First-principles data

Compound  System  Functional  Shortest F-Al distance from the solute [Å]  Shortest F-Ru distance from the solute [Å]  Bader charge of the F solute [e]  Voronoi volume of the F solute [Å³]
interstitial F at the Σ3 (111)[1-10] symmetric tilt grain boundary in CsCl-type RuAl  most stable site, one solute atom per 0.62 nm²  r2SCAN  1.99  2.74  -0.97  11.3